Computed values

With DFT (r2SCAN), we obtain for an O atom (bonded to 1 In, 1 Ga and 2 Zn; 3.29 Å from the defect) at an O vacancy holding one H (charge -1; as H on metal; the missing O was bonded to 1 In, 1 Ga and 2 Zn; nearest metals Ga at 1.2 Å, Ga at 1.7 Å, Ga at 2.8 Å, Zn at 3.0 Å and In at 3.3 Å) in amorphous InGaZnO4 (cooled at 3 K/ps) (remark: such values missed their lab check; a learned potential made the glass; it may ionize in a larger cell; metals trap two of the electrons, and in HSE06 such forms are almost never as stable as charge +1; the sign means little, as η is near 1) a quadrupole coupling C_Q of ¹⁷O of 3.12 MHz and a field-gradient asymmetry η of 0.99.